Calculated properties

At the LDA level, Y2TiInN (P4/mmm) (remark: doubtful: it includes the strain energy of another functional's geometry) shows an E_form of -1.10 eV per atom.

At the r²SCAN+rVV10 level, a 2D form of HfZr2S3Se3 (R3) (1-layer) (remark: doubtful: it includes the strain energy of another functional's geometry) shows an E_form of -1.65 eV per atom.

According to r2SCAN, Ta5Ru (P4/mmm) has an E_form of -0.20 eV per atom.

At the r2SCAN level, Ca3RhGa3Ge2 (P-62m) shows an E_form of -0.66 eV per atom.

At the PBEsol level, TiAu8 (I4/mmm) shows an E_form of -0.12 eV per atom.

At the HSE06 level, Ni2Pd2Cu (Cmcm) (remark: doubtful: the cell isn't fully relaxed) shows an E_form of -0.20 eV per atom.

At the HSE06 level, SnGe8C (R3m) (remark: doubtful: it includes the strain energy of another functional's geometry) shows an E_form of 0.35 eV per atom.

At the r²SCAN+SOC level, MgLaAgSi2 (I-4m2) shows an E_form of -0.51 eV per atom.

According to SevenNet-0 (machine-learned potential), Ba5Ca (P-62m) has an E_form of -0.04 eV per atom.

According to BEEF-vdW, Zr2Ta2NbFe (C2/m) has an E_form of -0.08 eV per atom.

At the PET-OMat-S (machine-learned potential) level, Ti3Mo2Zn (P4/mmm) shows an E_form of -0.14 eV per atom.

According to r²SCAN+D3(BJ), a 2D form of Pt4S5Te3 (Pm) (1-layer) has an E_form of -0.38 eV per atom.

At the HSE06 level, La3Bi2Se (P-3m1) (remark: doubtful: it includes the strain energy of another functional's geometry) shows an E_form of -1.59 eV per atom.

According to r²SCAN+D3(BJ), ZrSnS2Se2 (C2/m) has an E_form of -1.07 eV per atom.

At the r2SCAN level, HfPtSe3Te (Cm) (remark: doubtful: it includes the strain energy of another functional's geometry) shows an E_form of -0.87 eV per atom.

At the MACE-MPA-0 (machine-learned potential) level, Mg3Sc4Cu (P4/mmm) shows an E_form of -0.08 eV per atom.

At the r²SCAN+D3(BJ) level, TaSiTe (P4/nmm) shows an E_form of -0.44 eV per atom.

At the PET-OMAD-S+D3(BJ) (machine-learned potential) level, Ga2Te3Se2 (C2/m) shows an E_form of -0.26 eV per atom.

According to BEEF-vdW, molybdenum monophosphide (I41md) (remark: doubtful: it includes the strain energy of another functional's geometry) has an E_form of -0.60 eV per atom.

At the r2SCAN level, La2Ni3Au4 (Fmmm) shows an E_form of -0.51 eV per atom.

At the PET-OMat-S (machine-learned potential) level, Ni2In5Au3Ag2 (Imm2) shows an E_form of -0.06 eV per atom.

At the r²SCAN+D3(BJ)-ATM level, Mg4Zn4SeTe7 (Pmm2) shows an E_form of -0.81 eV per atom.

According to PET-OMAD-S (machine-learned potential), SrRuSb2 (P4/nmm) has an E_form of -0.53 eV per atom.

According to AM05, SrCaCo4Ga2B2 (C2) (remark: doubtful: it includes the strain energy of another functional's geometry) has an E_form of -0.14 eV per atom.

According to MS-PBEl, BaSrZn4AlSn3 (I212121) (remark: doubtful: it includes the strain energy of another functional's geometry) has an E_form of -0.38 eV per atom.

At the PET-OMat-S (machine-learned potential) level, NbWMn4 (P-3m1) shows an E_form of -0.16 eV per atom.

At the r²SCAN+D3(BJ)-ATM level, BaH4O2Br2 (C2/c) shows an E_form of -1.65 eV per atom. In the lab, it shows a formation enthalpy of -1366.1 kJ/mol (298 K).

At the HSE06 level, Na2TcI6 (R-3) (remark: doubtful: it includes the strain energy of another functional's geometry) shows an E_form of -0.62 eV per atom.

According to MS1, TiMoSe4 (C2/m) (remark: doubtful: it includes the strain energy of another functional's geometry) has an E_form of -0.75 eV per atom.

According to HSE06, TaTiNi10 (C2/m) has an E_form of -0.15 eV per atom.

At the rev-vdW-DF2 level, CaYPt4Sn2 (P-6m2) (remark: doubtful: it includes the strain energy of another functional's geometry) shows an E_form of -0.78 eV per atom.

According to PBEsol, PbTaNbV2O11 (R3m) has an E_form of -2.48 eV per atom.